Simulation summary

PBEsol run on Hf₃ZrC₄ in P4/mmm, neutral missing C atom (VC) (next to 5 Hf and 1 Zr), 32-site supercell, all Δμ = 0 relative to the elemental phases finished: formation enthalpy = 1.41 eV
GAM run on Zr₃Co₂In₃ in P31m, neutral missing Co atom (VCo), 24-site supercell, all Δμ = 0 relative to the elemental phases (remark: doubtful: it includes the strain energy of another functional's geometry) finished: formation enthalpy = 1.57 eV
optB88-vdW run on Ti₂Pd₃Te₈Se₂ in P3m1, neutral Te antisite on the Pd site (TePd) (site 3 of 3), 45-site supercell, all Δμ = 0 relative to the elemental phases (remark: doubtful: it includes the strain energy of another functional's geometry) finished: formation enthalpy = 1.63 eV
MS-PBEl run on Ti₅Ru₆Al in Immm, neutral missing Ti atom (VTi) (site 1 of 3), 24-site supercell, all Δμ = 0 relative to the elemental phases (remark: doubtful: it includes the strain energy of another functional's geometry) finished: formation enthalpy = 5.39 eV
MACE-MPA-0 (machine-learned potential) run on calcium hexafluorosilicate (CaSiF₆) in Fm3̄m, neutral missing Ca atom (VCa), 32-site supercell, all Δμ = 0 relative to the elemental phases finished: formation enthalpy = 12.66 eV
r2SCAN+D3(BJ)+SOC run on Sr₂PtPd₃Si₄ in C222, neutral missing Pd atom (VPd) (4-fold site), 30-site supercell, all Δμ = 0 relative to the elemental phases (remark: doubtful: it includes the strain energy of another functional's geometry) finished: formation enthalpy = 1.95 eV
r2SCAN run on Ba₃Hf₂MnO₉ in P3̄m1, neutral H in an interstitial position (Hᵢ), 30-site supercell, all Δμ = 0 relative to the elemental phases finished: formation enthalpy = 0.53 eV
r2SCAN run on Ru₅Rh₄Pt in Pm, neutral missing Ru atom (VRu) (site 3 of 5), 40-site supercell, all Δμ = 0 relative to the elemental phases finished: formation enthalpy = 1.95 eV
r2SCAN+D3(BJ) run on NbMo₂Se₆, neutral missing Se atom (VSe) (next to 1 Mo and 2 Nb) in a sheet, 27-site supercell, all Δμ = 0 relative to the elemental phases (remark: doubtful: it includes the strain energy of another functional's geometry) finished: formation enthalpy = 2.96 eV
TM run on TaCoSi in Pnma, neutral Co antisite on the Ta site (CoTa), 24-site supercell, all Δμ = 0 relative to the elemental phases (remark: doubtful: it includes the strain energy of another functional's geometry) finished: formation enthalpy = 2.18 eV
optPBE-vdW run on CaPd2Ag4 in I4/mmm, neutral Ag interstitial, 28-atom cell, from the pure elements finished: formation enthalpy = 2.45 eV
HSE06 run on Y3Mn2Ge7 in P2/m, neutral Y-on-Mn antisite, 24-atom cell, from the pure elements (remark: doubtful: it includes the strain energy of another functional's geometry) finished: formation enthalpy = -2.68 eV
HSE06 run on Rh₅Sn in Cmmm, neutral missing Rh atom (VRh) (site 3 of 3), rhodium-rich, 36 atoms/cell (remark: doubtful: it includes the strain energy of another functional's geometry) finished: formation enthalpy = 1.93 eV
PET-OMAD-S (machine-learned potential) run on Ti3Ga5 in Pmmm, neutral Ga vacancy (site 4 of 4), 32-atom cell, Ga-rich finished: formation enthalpy = 1.81 eV
OFR2 run on ZrTi₂MoN₂ in P2/m, neutral Ti antisite on the Mo site (TiMo), 24-site supercell, all Δμ = 0 relative to the elemental phases (remark: doubtful: it includes the strain energy of another functional's geometry) finished: formation enthalpy = -1.23 eV
r2SCAN run on Au₃Ag₁₂In in P4/mmm, neutral missing Ag atom (VAg) (site 5 of 5), 32-site supercell, all Δμ = 0 relative to the elemental phases finished: formation enthalpy = 0.63 eV
r2SCAN run on IrCo₃Si₂ in Pmc2₁, neutral Co antisite on the Ir site (CoIr), 24-site supercell, all Δμ = 0 relative to the elemental phases finished: formation enthalpy = 0.41 eV
PBEsol run on Rh7Co2 in P-31m, neutral Rh vacancy (next to 2 Co and 10 Rh), 27-atom cell, Rh-rich (remark: not the ground state) finished: formation enthalpy = 2.22 eV
AM05 run on LiAgPb2Cl6 in R3, neutral O interstitial, 40-atom cell, from the pure elements (remark: doubtful: it includes the strain energy of another functional's geometry) finished: formation enthalpy = 0.93 eV
r2SCAN-L run on CaYAgAl in F-43m, neutral Al-on-Ag antisite, 32-atom cell, from the pure elements (remark: doubtful: it includes the strain energy of another functional's geometry) finished: formation enthalpy = -0.20 eV
LDA run on Sc₄AgZnGa₂ in R3̄m, neutral missing Sc atom (VSc) (8-fold site), 32-site supercell, all Δμ = 0 relative to the elemental phases (remark: doubtful: it includes the strain energy of another functional's geometry) finished: formation enthalpy = 2.44 eV
r2SCAN+rVV10 run on YPd₄Zn₈ in C2/m, neutral missing Pd atom (VPd) (site 2 of 2), 26-site supercell, all Δμ = 0 relative to the elemental phases finished: formation enthalpy = 2.01 eV
r2SCAN run on Sr2MgIr4Ge3 in P-4m2, neutral He interstitial, 30-atom cell, from the pure elements finished: formation enthalpy = 2.20 eV
PBEsol run on La₃Pd in Cmcm, neutral missing La atom (VLa) (15-fold site), palladium-rich, 24 atoms/cell finished: formation enthalpy = 1.67 eV
r2SCAN run on Ca₂Ir₂GeSi in P4mm, neutral H in an interstitial position (Hᵢ), 24-site supercell, all Δμ = 0 relative to the elemental phases finished: formation enthalpy = -0.48 eV
WC run on La₂Pt₄AuSn₃ in P4̄m2, neutral H in an interstitial position (Hᵢ), 30-site supercell, all Δμ = 0 relative to the elemental phases (remark: doubtful: it includes the strain energy of another functional's geometry) finished: formation enthalpy = -0.24 eV
MACE-MPA-0 (machine-learned potential) run on MoNi₈ in I4/mmm, neutral Mo antisite on the Ni site (MoNi) (next to 2 Mo and 10 Ni), molybdenum-rich, 27 atoms/cell finished: formation enthalpy = 0.47 eV
PBEsol run on TeSO₄ in Cc, neutral missing O atom (VO) (site 1 of 4), 24-site supercell, all Δμ = 0 relative to the elemental phases finished: formation enthalpy = 2.82 eV
r2SCAN+D3(BJ) run on Pt5S5Se3Te2 in P3m1, neutral H interstitial, 45-atom cell, from the pure elements finished: formation enthalpy = 0.65 eV
BEEF-vdW run on AuSn₃Sb₂ in I4/mmm, neutral missing Sb atom (VSb), 30-site supercell, all Δμ = 0 relative to the elemental phases (remark: doubtful: it includes the strain energy of another functional's geometry) finished: formation enthalpy = 0.21 eV
GAM run on ZrCo5 in F-43m, neutral Co-on-Zr antisite, 24-atom cell, Co-rich finished: formation enthalpy = 1.27 eV
LDA run on Ga₆AlN₃P₄ in R3m, neutral missing P atom (VP) (site 1 of 4), 42-site supercell, all Δμ = 0 relative to the elemental phases (remark: doubtful: it includes the strain energy of another functional's geometry) finished: formation enthalpy = 2.38 eV